Calculated properties

low-density non-crystalline InGaZnO₄ (mass density 5.53 g/cm³), In atom (neighbours O at 2.08, 2.15, 2.17, 2.22, 2.31 and 2.32 Å; nearest metal Zn at 3.23 Å; 2.85 Å from the defect) at interstitial H (charge +1; as a hydroxyl; nearest metals Zn at 2.6 Å, In at 2.7 Å, In at 2.8 Å, Ga at 3.2 Å and Ga at 3.2 Å) by r2SCAN ΔSCF (remark: not checked against measurements; a learned potential made the glass; includes a lasting rearrangement of the glass; without the cell's charged background, about 0.2 eV higher per unit of positive charge) → In 3d core-level binding energy shift relative to the In average in the defect-free film 0.05 eV